First-principles data

| Formula | Symmetry | Case | Theory | Result |
|---|---|---|---|---|
| monoclinic LaY(BO3)2 | P21/c | - | r2SCAN | net magnetic moment μ 0.00 μ_B/atom |
| tetragonal Sc3CoGa11 | P4/mmm | (114)-oriented surface, without spin polarization | r2SCAN | work function 4.37 eV |
| Sc5SbTe5 | C2/m | (101) surface | r2SCAN+rVV10 | work function 3.85 eV |
| monoclinic NaGe2Br5 | C2 | (10-1)-oriented surface | r2SCAN+rVV10 | valence band maximum below the vacuum level 6.01 eV |